Calculated properties

At the MS2 level, indium gallium aluminum phosphide (In2Ga2AlP5) [C2] (ordered C2 structure) (remark: doubtful: it includes the strain energy of another functional's geometry) shows an energy relative to the Imm2 ordering of -0.784 meV per atom.

At the RPBE level, hafnium titanium vanadium nitride (HfTiVN3) [C2/c] (remark: doubtful: it includes the strain energy of another functional's geometry) shows an energy relative to the Imm2 ordering of 4.235 meV per atom.

At the DFT-LDA level, hafnium tantalum molybdenum carbide (HfTaMoC3) [C2/m] (remark: doubtful: it includes the strain energy of another functional's geometry) shows an energy relative to the Imm2 ordering of -5.560 meV per atom.

According to DFT-LDA, titanium vanadium tungsten nitride (TiVW2N2) [C2221] (remark: doubtful: it includes the strain energy of another functional's geometry) has an energy relative to the Imm2 ordering of -3.089 meV per atom.